DFT results

crystal	case	theory	remark	binding energy E<sub>b</sub> of the zirconium 3d5/2 level with respect to the vacuum level of the surface without adsorbates (calibrated to one measured line) [eV]
bare monoclinic ZrO2(-111)	surface Zr atom (bonded to 6 O, and to O of the adsorbate; 1.4 Å below the adsorbate-free surface's top heavy atom; one of 2 alike) beside reacted CF3COOH (split into C2F3O2 (on Zr) and H (on O)), coverage 0.75 per nm²	r2SCAN ΔSCF on r2SCAN+rVV10 geometries	its lab check passed, but had no case like this; its calibration, in a metal, may not carry over; other products may be lower; less sure for a transition metal in a compound	186.75